DFT results

a single Cr adatom at an A step (with a square microfacet) of Pt(111) was studied in r²SCAN+rVV10 (remark: the slab's magnetism may be an artefact), where its E(step foot) − E(terrace) equals -0.951 eV.

Within RPBE, Au/Os(0001) (single adatom, B step, triangular microfacet) is found to have an E(step foot) − E(terrace) of -0.316 eV.

Ni/Al(111) (single adatom, B step, triangular microfacet) was studied in DFT (PBEsol) (remark: the adatom is metastable, as it's lower once it enters or rearranges the surface), where its E(step foot) − E(terrace) equals -1.092 eV.

Within DFT (PBEsol), one Mg adatom at the A step of Ir(111), the step with a square microfacet is found to have an E(step foot) − E(terrace) of -1.111 eV.